Simulation summary

At the DFT (PBE) level, α-Al$_{4}$SiC$_{4}$ shows a crystallographic density D$_{x}$ of 2.97 g/cm3, a decomposition energy (negative if stable) of 139 meV per atom and a crystal binding energy relative to isolated atoms of 5.50 eV/atom. As measured, Al4SiC4 (P63mc) has a density of 3.03 g/cm³ (hexagonal).
At the r2SCAN+rVV10 level, Bi$_{4}$GeTe$_{7}$ [P3m1] shows a crystallographic density D$_{x}$ of 7.42 g/cm3, a decomposition energy (negative if stable) of 12 meV per atom and a crystal binding energy relative to isolated atoms of 2.87 eV/atom. In experiments on Bi4GeTe7 (trigonal, P-3m1), the density is 7.638 g/cm³ (calculated from lattice parameters).
According to r2SCAN meta-GGA, Y$_{2}$Co$_{3}$ [Cmce] (no spin) has a crystallographic density D$_{x}$ of 6.96 g/cm3, a crystal binding energy relative to isolated atoms of 4.42 eV/atom and a DOS at E$_{F}$ of 1.287 per eV per atom.
According to r2SCAN meta-GGA, Fr4Sn2S5 [Cm] has a crystallographic density D$_{x}$ of 4.82 g/cm3 and a decomposition energy (negative if stable) of 20 meV per atom.